Simulation summary

* RbBiS2 (rubidium bismuth sulfide) (R-3m, rhombohedral): r²SCAN+rVV10 hydrostatic pressure coefficient of the energy gap 42.4 meV/GPa, calculated band gap volume deformation potential -1.88 eV, calculated derivative of the smallest direct gap with respect to ln V -0.43 eV, bulk modulus −V(∂P/∂V) 44.3 GPa
* C6H4PbS2 (P21/c, monoclinic): r²SCAN+rVV10 hydrostatic pressure coefficient of the energy gap -51.6 meV/GPa, calculated band gap volume deformation potential 1.39 eV, calculated derivative of the smallest direct gap with respect to ln V 0.02 eV, bulk modulus −V(∂P/∂V) 26.9 GPa
* CaGaTaO5 (calcium gallium tantalum oxide) (C2/c, monoclinic): r2SCAN hydrostatic pressure coefficient of the energy gap 15.5 meV/GPa, calculated band gap volume deformation potential -1.58 eV, calculated derivative of the smallest direct gap with respect to ln V -1.44 eV, bulk modulus −V(∂P/∂V) 102 GPa
* Er3CuSiS7 (P63, hexagonal): r2SCAN (remark: 4f levels left out) hydrostatic pressure coefficient of the energy gap -49.5 meV/GPa, calculated band gap volume deformation potential 3.58 eV, calculated derivative of the smallest direct gap with respect to ln V 3.04 eV, bulk modulus −V(∂P/∂V) 72.3 GPa